DFT results

Task: estimate the HSE result for the carbon–carbon complex (C<sub>Si</sub>–C<sub>Si</sub>) in 4H-silicon carbide (4H polytype, charge +1, spin 1/2, on the quasi-cubic site of Si and the quasi-cubic site of Si, about C1 symmetry, nucleus: Si with 4 C at 1.88 to 1.92 Å, 4.29 Å from the atom with the most spin) (remark: the isotropic part lacks core polarization).
Answer: smallest-magnitude principal value of the ²⁹Si hyperfine tensor -16.3 MHz, ²⁹Si principal hyperfine coupling constant (intermediate in magnitude) -16.6 MHz and ²⁹Si HF tensor principal value A<sub>ii</sub> (largest in magnitude) -24.7 MHz